cubic Laves phase Ir2La, (100) slab by DFT-r2SCAN → vacuum work function 3.5 eV
Co2Y5Te2 [Cmcm], (021) slab by DFT-r2SCAN → vacuum work function 2.8 eV
Nb5TiC6 [C2/m], (10-1) slab by DFT-r2SCAN → vacuum work function 3.6 eV
Ho3PbN [Pm-3m], (310) surface by DFT-r2SCAN → vacuum work function 3.1 eV
NbScB3 [Cmcm], (010) slab by DFT-r2SCAN → vacuum work function 3.7 eV
B2 GaRu [Pm-3m], (211) slab by r2SCAN+rVV10 → vacuum work function 4.7 eV
Mo3Ta2 [I4/mmm], (105) slab by DFT-r2SCAN → vacuum work function 4.6 eV
Ru2Ge [Pnma], (010) slab by DFT-r2SCAN → vacuum work function 4.8 eV
TlTaTi2 [Cmcm], (110) slab by DFT-r2SCAN → vacuum work function 4.2 eV
Au4CuMg3 [P4/mmm], (104) slab by DFT-r2SCAN → vacuum work function 4.2 eV
Na2Pt3B [P4332], (110) surface by DFT-r2SCAN → vacuum work function 2.6 eV
VTi4Si3 [I4/mcm], (101) slab by DFT-r2SCAN → vacuum work function 3.8 eV
δ-Ni3Sb, (110) slab, spin-unpolarized by DFT-r2SCAN → vacuum work function 4.5 eV
TaVW [P4/nmm], (103) surface by DFT-r2SCAN → vacuum work function 4.9 eV
Pd7B3 [P63mc], (10-10) surface by DFT-r2SCAN → vacuum work function 4.7 eV
Ni2LaAs2 [P4/nmm], (111) slab, spin-unpolarized by DFT-r2SCAN → vacuum work function 4.0 eV
SnAcO [P4/nmm], (201) slab by DFT-r2SCAN → vacuum work function 2.8 eV
MoTaTi [C2/m], (20-1) slab by r2SCAN+rVV10 → vacuum work function 4.7 eV
CuBi [Pmma], (001) surface by r2SCAN+rVV10 → vacuum work function 3.9 eV
hafnium indium carbide MAX phase [P63/mmc], (10-10) slab by DFT-PBEsol → vacuum work function 4.0 eV
Ga9Pd2Ca3 [Immm], (100) slab by DFT-r2SCAN → vacuum work function 4.0 eV
MgGd3O [Pm-3m], (110) slab by DFT-r2SCAN → vacuum work function 3.1 eV
Ti2NbMo2 [I4/mmm], (001) surface by DFT-r2SCAN → vacuum work function 3.3 eV
SbTe2 [P-3m1], (11-22) slab by r2SCAN+rVV10 → vacuum work function 4.6 eV